Computed values

| compound | symmetry | theory | remark | directional harmonic mean hole mass ⟨1/m_h*⟩⁻¹ [m_0] |
|---|---|---|---|---|
| C4H8N3O4P | P1, No. 1 | r²SCAN+D3(BJ) | doubtful | 5.286 |